Crystal, System, Functional, Remark, Highest Γ-point phonon frequency [cm-1]
löllingite-type ruthenium diarsenide, at 16 GPa, DFT (PBE), without LO-TO splitting, 328